Simulation summary

Zn4Mg3S5Se2 (space group R3m)
functional: PBEsol+D3
hole mass (harmonic mean over directions): 0.654 m_e

Na7KSe4 (space group P-43m)
functional: PBEsol
remark: doubtful
hole mass (harmonic mean over directions): 0.914 m_e

Sc2Sr3O5Te (space group P4/mmm)
functional: PBEsol
remark: doubtful
hole mass (harmonic mean over directions): 0.636 m_e

NbAg3Se2Te2 (space group Cmm2)
functional: PBEsol
hole mass (harmonic mean over directions): 0.446 m_e
shear modulus (Hill average): 12.51 GPa
Young's modulus (Hill average): 32.24 GPa
Poisson's ratio (Hill average): 0.288
longitudinal speed of sound in a polycrystal: 2.685 km/s

Mg2PdO4 (space group Cmmm)
functional: vdW-DF3-opt1
hole mass (harmonic mean over directions): 1.901 m_e

MgCa2S3 (space group P-3m1)
functional: r2SCAN
hole mass (harmonic mean over directions): 0.556 m_e

K2FrF3 (space group P-3m1)
functional: r2SCAN
remark: doubtful
hole mass (harmonic mean over directions): 4.222 m_e

CsTlIn2I4 (space group P2/m)
functional: LAK
remark: doubtful
hole mass (harmonic mean over directions): 1.191 m_e